Computed values

When silicon on the aluminum site adjacent to oxygen on the nitrogen site in wurtzite AlN [P6_3mc, no. 186] (charge -1, spin 1/2, about Cs symmetry, nucleus: N with 3 Al at 1.88 to 1.91 Å and 1 Si at 1.96 Å, 1.96 Å from the atom with the most spin, mean of 2 alike) is calculated with DD-PBE0 on HSE06 geometries, the isotropic part of the nitrogen-14 hyperfine tensor is 35.1 MHz, the dipolar hyperfine coupling T of ¹⁴N (A∥ = A_iso + 2T) is 1.98 MHz, the ¹⁴N quadrupole coupling constant e²qQ/h is 1.04 MHz and the net spin within the atom's Voronoi cell is 0.053 electrons.

We ran DD-PBE0 on HSE06 geometries on a vacancy on the nitrogen sublattice adjacent to magnesium on the boron site in BN [F-43m, no. 216] (charge +1, spin 1/2, about C3v symmetry, nucleus: N with 4 B at 1.49 to 1.61 Å, 1.49 Å from the atom with the most spin, mean of 6 alike) and found that its isotropic part of the nitrogen-14 hyperfine tensor is 0.78 MHz, its dipolar hyperfine coupling T of ¹⁴N (A∥ = A_iso + 2T) is 1.33 MHz, its ¹⁴N quadrupole coupling constant e²qQ/h is -0.82 MHz and its net spin within the atom's Voronoi cell is 0.019 electrons.

When a vacancy on the nitrogen sublattice adjacent to indium on the gallium site in wurtzite GaN [P6_3mc, no. 186] (charge 0, spin 1/2, about Cs symmetry, nucleus: N with 4 Ga at 1.94 to 1.95 Å, 5.05 Å from the atom with the most spin, mean of 2 alike) is calculated with DD-PBE0 on HSE06 geometries, the isotropic part of the nitrogen-14 hyperfine tensor is 21.1 MHz, the dipolar hyperfine coupling T of ¹⁴N (A∥ = A_iso + 2T) is 1.87 MHz, the ¹⁴N quadrupole coupling constant e²qQ/h is 0.19 MHz and the net spin within the atom's Voronoi cell is 0.043 electrons.